{"compound": "monoclinic ordered ZrTe0.75S0.25", "space_group": "Pm", "method": "DFT-r2SCAN", "remark": "doubtful: the cell and its end members may not have kept one structure", "energy relative to the composition-weighted average of ZrTe and ZrS in their Pnma forms [meV per atom]": 70.75}
{"compound": "Zr2TeS", "space_group": "Pmc21", "method": "OFR2", "remark": "doubtful: the cell and its end members may not have kept one structure", "energy relative to the composition-weighted average of ZrTe and ZrS in their Pnma forms [meV per atom]": 132.1}